Simulation summary

1. initially bare Cu(111), then modified (added H: 1.5 per nm²), recoil ejection of Cu from the surface, kick along the outward normal to the Cu atom, which has 9 Cu-Cu and 1 Cu-H bonds to the surface and lies 0.96 Å below the highest atom, 0.66 nm² cell at 0 K, one trajectory after a recoil of 4.851 eV: r2SCAN molecular dynamics CuH exit angle relative to the normal as it clears the surface 23 degrees, lateral kinetic energy of CuH as it clears the surface 0.05 eV, internal kinetic energy of CuH at the moment of escape 0.02 eV, E_kin of the slab at the instant the ejected CuH clears the surface 0.11 eV, displacement of the most displaced slab atom as the departing CuH clears the surface 0.19 angstrom